Calculated properties

the aqueous cleavage of the Si-Si bond of Si(SiH3)F2-SiH3 (a cluster model of silicon) by HF2⁻, 4 further explicit waters, etchant at 1 mol/L, an alternative to the lowest path found, associative path by ωB97M-V/SMD//B3LYP-D4 (remark: this method missed its lab check; rough, as a constrained structure stands in for a saddle) -> largest free energy barrier at 25 °C measured from the reactants or any preceding minimum 57.2 kJ/mol
hydroxylated ($\bar{1}$11) face of monoclinic-phase HfO$_2$ bearing 2.3 terminal and 2.3 bridging OH groups per square nanometer, surface Hf atom (bonded to 6 O, and to Si of the adsorbate; 1.8 Å below the adsorbate-free surface's top heavy atom) beside intact adsorbed SiF2, coverage 0.76 × 10¹⁴ cm⁻² by HSE06 ΔSCF on r2SCAN+rVV10 geometries (remark: its lab check passed, but had no case like this; its calibration, in a metal, may not carry over; less sure for a transition metal in a compound) -> Hf 4f7/2 binding energy (referenced to the vacuum level of the adsorbate-free surface, calibrated to one measured line) 21.16 eV
amorphous W$_{64}$B$_{20}$N$_{16}$ with one W atom replaced by Zn, average over sites by RPBE on r2SCAN geometries (remark: not checked against measurements; a learned potential made the glass) -> substitutional defect formation energy (bulk Zn and bulk W reservoirs) 1.02 eV
Zn$_4$SeS$_3$ (P$\bar{4}$3m), substitutional As on the S site (As$_{S}$), alloy with ordered site occupancies by DD-RSH-CAM -> minimum As–Se interatomic distance in charge state +2 2.45 Å, arsenic displacement from the lattice site in the +2 charge state 0.74 Å, minimum As–Zn interatomic distance in charge state +1 2.55 Å, arsenic displacement from the lattice site in the +1 charge state 0.01 Å, minimum As–Zn interatomic distance in charge state 0 2.41 Å, arsenic displacement from the lattice site in the 0 charge state 0.09 Å
NiCp adsorbed on Si-terminated NiSi2(111) precovered with 15.6 Ni per nm², supercell area of 1.15 nm² by optB88-vdW//rev-vdW-DF2 (remark: the same calculation in rev-vdW-DF2 missed its lab check on clean surfaces; it binds differently on the clean surface) -> adsorption energy penalty vs. the clean surface (positive = weaker binding) 0.08 eV
a-InGaO (In:Ga = 2:1), O atom (bonded to 2 In and 1 Ga at 1.87 to 2.20 Å), sample 5, generated by quenching, no defect introduced by HSE06 on r2SCAN geometries (remark: such values missed their lab check; a learned potential made the glass) -> ¹⁷O C_Q 4.39 MHz
Pca2_1 Hf$_{0.5}$Zr$_{0.5}$O$_2$ (011) slab in vacuum (8 cation layers), P ∥ c, alternating Hf/Zr planes, 1 × (OH⁻ on the P+ face, H⁺ on the P− face) adsorbed per 37 Å² by r2SCAN+rVV10 (remark: not checked against measurements; the bare film is only metastable) -> adsorption energy ΔE$_{ads}$ of H$_2$O on the bare slab, normalized per pair of surface charges added (negative if stabilizing) -2.992 eV
reaction Si2H6* + F* → SiH3SiH2* + HF* on Ru/Si-terminated CsCl-type RuSi(110) precovered with 12.3 F per nm², supercell area of 0.97 nm² by optB88-vdW//rev-vdW-DF2 (remark: the same calculation in rev-vdW-DF2 missed its lab check on clean surfaces' barriers; the surface itself rearranges; the layer rearranges into a lower form than its reference; a pose with a barely broken bond is lower; an adsorbate has partly split; an adsorbed state may be short-lived; the layer has a lower arrangement that the search missed; may include a further rebuilding of the surface; only an estimate, as no saddle converged) -> E$_{TS}$ − E(separately adsorbed products) 0.99 eV
bare Ag(111), ordered monolayer of the phosphonic acid C18H39O3P (R-PO(OH)2 → RPO3* + H2, R = octadecyl), 4.63 molecules per nm², 1 per cell by rev-vdW-DF2 (remark: not checked against measurements) -> ΔE$_{rxn}$ per molecule (vs uncoated surface + gas, negative if favourable) -1.00 eV, energy change per unit area on reaction of the gas with the uncoated surface (negative if energy is released) -4.7 eV/nm², WF of the uncoated surface 4.77 eV
NH$_2$/NH-terminated β-Si$_3$N$_4$(0001) (6.0 and 6.0 nm⁻², respectively), etch step (*N)2(*NH)Si(NH2) + HF(g) + NH3(g) → (*N)(*NH)SiF(NH2) + *NH + NH3(g) (HF breaking the Si-N back bond (to *N), with NH3 as the proton's relay), 1.50 nm² supercell by RPBE//r2SCAN+rVV10 (remark: not checked against measurements; a better way to the gas may need less) -> energy to desorb the gaseous product 0.06 eV
IGZO (InGaZnO$_4$) (P2/m), complex formed by a Ga-on-Zn antisite defect and a Zn-on-Ga antisite defect (Ga$_{Zn}$–Zn$_{Ga}$), cation-ordered structure, total magnetic moment 1 μB for q = +1 and 0 μB for q = 0, metastable configuration at q = +1 by HISS + one-dimensional multiphonon theory with HSE06 coupling (remark: from an extrapolated curve; such values missed their lab check badly, and real capture can be far faster) -> direct NMP hole capture cross section, 300 K, charge state 0 3.5e-15 cm²
α-cristobalite SiO$_2$(101) slab bearing 4.9 single silanols (≡Si-OH) per square nanometer of surface, band of the bend of OH bonded to Hf and Si (one mode per cell) at the reacting site after the step O-H* + Hf(OEt)4 → O-Hf(OEt)3* + EtOH, 1.6 nm² surface cell by rev-vdW-DF2 (remark: not checked against measurements; the product may have lower forms) -> IR intensity per cell with the field normal to the surface 46 km/mol
near-interfacial O_i defect in an a-Al$_2$O$_3$/a-In$_3$GaZn$_2$O$_8$ stack, 2.3 Å from interface 1 on the amorphous Al$_2$O$_3$ side, 2 O neighbours at q = +2, 1 Al, 1 In and 1 Zn neighbours at q = -2 by TASK (remark: one site in one model; the defect moves or rebonds away from this site; not converged with the cell's size; its depth differs with its charge; the same calculation in HSE06 missed its lab check) -> effective Hubbard correlation energy U of the defect at charge +1 0.33 eV
H abstraction from adsorbed SiH$_2$OC(CH$_3$)(CHC(CH$_3$)(O)), giving SiHOC(CH$_3$)(CHC(CH$_3$)(O))* + H*, on Pt(111) by RPBE//rev-vdW-DF2 (remark: the saddle is mainly another motion than the bond's breaking) -> forward activation barrier from the adsorbed reactant 0.13 eV
vitreous TiSi$_2$O$_6$, one CO2 molecule, at one cell's bottleneck, in a ring of 3 Ti, 3 Si and 6 O atoms, centred 2.28 Å from the nearest atom of the undisturbed glass, closest contact O to O 2.58 Å by PBE0-D3(BJ) on r2SCAN+rVV10 geometries (remark: not checked against measurements; a learned potential made the glass; for the intact gas, which may also react with the glass) -> overall permeation barrier along the optimal minimum-energy path (MEP) through the glass, referenced to the isolated gas species 0.94 eV, overall diffusion barrier along the optimal minimum-energy path (MEP) through the glass, referenced to the lowest-energy site 1.41 eV
antipolar orthorhombic (Pbca) ZrO$_2$ co-doped with 3.12 cat.% Sr and 3.12 cat.% W, no applied stress, one SQS realization with cell contents Zr$_{30}$SrWO$_{64}$ by r2SCAN+rVV10 -> effective coordination number around O 3.3, mean bond length around O 2.139 Å
a-InZnO (In:Zn = 2:1), In atom (neighbours O at 2.04, 2.05, 2.15, 2.31 and 2.34 Å; nearest metal In at 3.32 Å; 2.58 Å from the defect) at interstitial H (charge +1; as a hydroxyl; nearest metals In at 2.6 Å, In at 2.7 Å, In at 2.8 Å, In at 2.9 Å and In at 3.0 Å) by r²SCAN (remark: such values missed their lab check, which had only other elements; a learned potential made the glass; the sign means little, as η is near 1) -> C_Q(¹¹⁵In) -398 MHz, quadrupolar asymmetry parameter η$_Q$ 0.98
NbSi2 (P6222), O migration by the interstitial mechanism, at the highest saddle for diffusion within the (001) plane, O next to 2 Si and 2 Nb by r²SCAN (remark: rough, from a coarse k-mesh) -> V$_{rel}$ 10.3 Å^3
rutile germanium dioxide, substitutional Cr on the Ge site (Cr$_{Ge}$), charge +1, spin 1/2, about D2h symmetry, nucleus: Ge with 6 O at 1.86 to 1.92 Å, 3.44 Å from the atom with the most spin, mean of 4 alike by PBEsol on HSE06 geometries (remark: the isotropic part lacks core polarization) -> isotropic hyperfine coupling A$_{iso}$ of the ⁷³Ge nucleus -1.02 MHz, ⁷³Ge axial hyperfine parameter b (defined by A∥ = a + 2b) -0.09 MHz
Ni(CH2CHCH2)2 adsorbed on Al/Ni-terminated NiAl(110) precovered with 22.4 Ni per nm², 0.94 nm² cell by r2SCAN+rVV10//rev-vdW-DF2 (remark: the same calculation in rev-vdW-DF2 missed its lab check on clean surfaces; the surface itself rearranges; may include the slab's own magnetism; the layer rearranges into a higher form than its reference, and a lower one may exist; an adsorbed state may be short-lived) -> chemisorption or physisorption energy (negative if bound) -3.59 eV
bare W(110), N atom (bonded to 3 C, and to W of the surface) of intact adsorbed NEt3, coverage 0.88 per nm² by PBEsol ΔSCF on r2SCAN+rVV10 geometries (remark: its lab check passed, but had no case like this) -> N 1s core-level binding energy relative to E$_F$ (calibrated against one experimental peak) 400.16 eV
H_fcc/Ru(0001) at θ_H = 1, C atom (in a molecule with no bond to the surface; bonded to 3 H and N; one of 6 alike) of intact adsorbed HfCp(NMe2)3, coverage 0.99 × 10¹⁴ cm⁻² by RPBE ΔSCF on r2SCAN+rVV10 geometries (remark: not checked against measurements; at best metastable, as a reacted form is lower) -> ΔBE(C 1s) vs. C bonded to 3 H and N in HfCp(NMe2)3(g) (adsorbate-free surface work function added) -0.96 eV
a shorted capacitor of wurtzite Al0.67Sc0.33N (0001) between Ti-ended TiN(111) electrodes, 8 cation planes thick, ordered alloy with zigzag chains of the rarer cation, rock-salt TiN strained to fit the film, abrupt single-domain model, with Pt in place of the metal of the electrode's first plane at its top interface by RPBE on r2SCAN+rVV10 geometries (remark: not checked against measurements; the electrode is strained by up to 5.6%; an electrode reconstructed) -> ΔΦ$_{Bn}$ (mean of top and bottom interfaces, up minus down polarization) -0.18 eV, energy per unit area for upward polarization relative to downward -2.04 J/m²
2H-WS2 (P63/mmc), C on S's site next to a vacancy of S, 2H polytype, at the measured lattice, charge 0, C3v symmetry, atom: the defect's C, with 3 W as neighbours by r²SCAN -> Einstein wavenumber ν̃_E in the stiffest direction with the remaining atoms held fixed 773 cm-1, single-atom vibrational frequency along the axis of intermediate stiffness with all other atoms frozen 768 cm-1, lowest principal Einstein frequency of the atom with the rest of the lattice held fixed 526 cm-1
dissociation of adsorbed PtCl2(CO)2 into adsorbed PtCl(CO)2 and adsorbed Cl on the Si-terminated (011) surface of PtSi (b < a < c setting) precovered with 5.7 I per nm², slab cell with a surface area of 1.58 nm² by optB88-vdW//rev-vdW-DF2 (remark: the same calculation in rev-vdW-DF2 missed its lab check on clean surfaces' barriers; the barrier may be far too high, as the top wasn't joined to the reactant; any barrier to entering the layer is left out; no saddle, as the path falls straight to the products) -> E$_{max}$(proposed path) − E(gas-phase reactant) 0.10 eV
amorphous multicomponent oxide with In, Ga and Zn cations in a mole ratio of 2:1:3, 11 non-hydroxyl O atoms (those within 4 Å of the defect) at interstitial H (charge +1; as a hydroxyl; nearest metals Zn at 2.4 Å, Ga at 2.4 Å, In at 2.4 Å, Zn at 2.6 Å and In at 2.7 Å) by r²SCAN (remark: not checked against measurements; a learned potential made the glass; includes a lasting rearrangement of the glass; without the cell's charged background, about 0.2 eV higher per unit of positive charge) -> average initial-state O 1s core-level binding energy shift relative to the same atoms in the defect-free structure 0.06 eV
TaSi2 (P6222), V on Si's site, rich limits set by the pure elements or spontaneous vacancies, ignoring other compounds by optB86b-vdW on r2SCAN geometries (remark: not checked against measurements) -> defect formation energy of dissolved V, Ta-rich chemical potentials, bulk V reference 0.63 eV, defect formation energy of dissolved V, Si-rich chemical potentials, bulk V reference 1.31 eV
β-Ga2O3 (C2/m), Al on Ga's site next to Li on Ga's site, charge 0, spin 1, on the Ga site with 4 O at a mean 1.84 Å and the Ga site with 6 O at a mean 2.00 Å, about C1 symmetry, nucleus: O with 1 Ga at 1.90 Å, 1 Al at 1.94 Å and 1 Li at 1.98 Å, 3.06 Å from the atom with the most spin by DD-PBE0 on HSE06 geometries -> isotropic ¹⁷O hyperfine constant A$_{iso}$ -29.7 MHz, electron–nuclear dipolar coupling constant T for ¹⁷O (A∥ = A$_{iso}$ + 2T) -63.3 MHz, ¹⁷O quadrupole coupling constant -12.8 MHz, spin density integrated over the atom's Voronoi cell 0.826 electrons
O vacancy with added NH near the interface of amorphous La$_2$O$_3$ on amorphous SiO$_2$, a-La$_2$O$_3$ side of interface 1, d = 0.5 Å by HSE (remark: one site in one model; the passivant doesn't stay bonded at the defect; its depth differs with its charge) -> total spin moment in charge state +2 0.00 Bohr magnetons
bare Rh(111), C atom (bonded to 3 C and Ru) of intact adsorbed Ru(EtCp)2, coverage 1.01 per nm² by RPBE ΔSCF on r2SCAN+rVV10 geometries (remark: its lab check passed, but had no case like this; partly dissociated, with a bond stretched by over 18%; a charge-transfer final state, so the main line may lie higher) -> C 1s core-level binding energy relative to E$_F$ (calibrated against one experimental peak) 284.67 eV
AlH(CH$_3$)$_2$I* + Cu* → Al(CH$_3$)$_2$I* + CuH* on θ-CuAl$_2$(101) with mixed Al/Cu termination by rev-vdW-DF2 (remark: this method puts whole depositions too far uphill; a bond is so stretched that an adsorbate may be little more than its pieces; an adsorbate has partly split) -> energy of reaction with all species adsorbed separately 0.15 eV
interstitial In near the interface of amorphous Al2O3 on amorphous InGaZn4O7, 1.6 Å into the amorphous InGaZn4O7 from interface 2, bonded to 5 O at charge +3, bonded to 4 O + 1 Zn at charge +1 by HSE (remark: one site in one model; one charge is only metastable; the glass itself may hold the carrier; includes a wider rearrangement of the stack; the defect moves or rebonds away from this site; not converged with the cell's size; its depth differs with its charge; this method missed its lab check; includes rebonding) -> ε$_{vert}$(+2→+3) − E$_{VBM}$(a-InGaZn$_4$O$_7$) 1.28 eV, Franck-Condon relaxation energy in charge state +3 after the vertical transition from +2 1.59 eV, offset ΔQ of the potential energy minima in the configuration coordinate diagram, +3/+2 65.2 amu^½ Å